DFT results

Task: estimate the GGA-PBEsol result for Ca6MnN5 (P63/mcm) (spins alternating (0001) planes).
Answer: highest spin magnetic moment among all atomic sites 1.725 μB and energy relative to the FM-initialized state -1.22 meV per Mn atom

Task: estimate the MACE-MPA-0 (machine-learned potential) result for In2GaPAs2 (Cm) (+1% uniaxial strain along [001]).
Answer: mean atomic volume 26.7 A^3/atom

Task: estimate the MACE-MPA-0 (machine-learned potential) result for Cs2PdI6 (I4/mmm, no. 139) (-1% biaxial strain in the (001) plane).
Answer: strain energy 0.735 meV per atom and mean biaxial stress (tension positive) -0.270 GPa

Q: What does GGA-PBEsol give for antiperovskite Sc3InN (Pm-3m)?
A: The Drude ħω_p (rms average over x, y and z) is 2.962 eV, the mean ρ$_0$ × λ over crystal directions is 19.90 10⁻¹⁶ Ω m², the ν (Hill average) is 0.193, the longitudinal wave velocity of the polycrystalline aggregate is 6.788 km/s, the polycrystalline transverse sound velocity is 4.188 km/s and the θ$_D$^el is 532.2 K.